First-principles data

We ran rev-vdW-DF2 on monoclinic Sn4SSe2Te (space group No. 6) and found that its conduction-band effective mass is 0.22 mₑ.